Calculated properties

compound	space group	functional	remark	average volume per atom [Å3/atom]
Li₇Mn₄CoO₁₂	C2	PET-OMat-S (machine-learned potential)	not the ground state	9